Computed values

r2SCAN+rVV10 gives tris(dimethylamino)(methyl)silane adsorbed on amorphous Al2O3 with 7.2 OH per nm² (1.11 nm² cell) (remark: one patch of a glass that a learned potential made; the slab has a lower form) a nearest-neighbor distance from the molecule's N to surface Al of 2.12 Å, a nearest-neighbor distance from the molecule's N to surface H of 1.86 Å, a maximum Si-N bond elongation upon adsorption of 6 % and a net Bader charge on the adsorbed molecule of 0.05 e.